Simulation summary

At the SevenNet-0 (machine-learned potential) level, vanadium-site tungsten in VTi3C2 (space group P63/mmc) (1 out of 8) shows a ΔE_sub of -0.53 eV.